## alpha-W₂La₂O₉, Lu_W defect (6-fold site), sublattice concentration 1/4
DD-r2SCANH results
remark: doubtful
calculated widest gap in the density of states around EF: 3.047 eV

## FeB₄O₇ [Cmcm], Mn_Fe defect, sublattice concentration 1/4
HSE12 results
calculated E_gap (HOMO-LUMO): 4.974 eV
net μ_spin per cell: 17 Bohr magnetons
largest local spin magnetic moment μ_spin: 4.410 Bohr magnetons

## W₃Fe [Fm3̄m], (110) surface plane, 6.5 Å thick layer
DFT-PBEsol results
E_vac − EF: 4.92 eV

## TiNbMoAl [P4mm]
PET-OMat-S (machine-learned potential) results
remark: without LO-TO splitting
highest phonon wavenumber at q = 0 (without LO–TO splitting): 292 cm⁻¹

## Zn₂Cd₃Se₂Te₃ [Imm2], (100) surface plane, 6.5 Å thick layer
optB88-vdW results
ionization potential: 5.30 eV

## Sc₂S₃ [Fddd], (001) surface plane, 16.4 Å thick layer
DFT-PBEsol results
ionization potential: 5.45 eV

## GaLa₃O [P4/mmm], (110) surface plane, 5.3 Å thick layer
DFT-r2SCAN results
average nearest-neighbor distance: 2.601 Å
slab thickness d between the centres of the outermost atoms: 2.865 Å
minimum interatomic distance: 2.404 Å

## W₂Ta₃C₅ [Immm], (010) surface plane, 8.8 Å thick layer
BEEF-vdW results
E_vac − EF: 4.18 eV

## MgTiIrRh [F-43m]
HISS results
mean density of states in a window of roughly ±0.4 eV centred on EF: 0.073 states/eV per atom

## AlTi₄GeC₂ [P6̄m2], neutral Al_Ti defect (site 1 of 2), 32-atom simulation cell, with respect to the elemental phases
DFT-r2SCAN results
E_f: 1.84 eV

## Pd₂ScY [Immm]
PET-OMAD-S (machine-learned potential) results
compression modulus: 100 GPa

## Al₃Ga₅P₈ [Pm], neutral V_Al defect (site 1 of 3), calculated in a cell of 32 atoms
DSH results
remark: doubtful: the run may have ended in a false, metastable or unconverged electronic or spin state
calculated E_gap (HOMO-LUMO): 0.000 eV
net μ_spin per cell: 0.500 Bohr magnetons
largest local spin magnetic moment μ_spin: 0.224 Bohr magnetons

## Pt₂SnTiSe₈ [P3m1], neutral Ti_Pt defect (site 1 of 2), 36-atom simulation cell, with respect to the elemental phases
HSE06+D3(BJ) results
remark: doubtful: it includes the strain energy of another functional's geometry
E_f: -1.70 eV

## Ga₂InTeSe₂ [Cm]
DFT (LDA) results
me*: 0.08 m_0

## Zr3Fe2Rh [P4/mmm], (101) surface, 12.0 Å film
vdW-DF-cx results
E_vac − EF: 3.15 eV

## K2CaSn2S4 [C2/m], (010) surface, 6.0 Å film
N12-SX results
ionization potential: 4.43 eV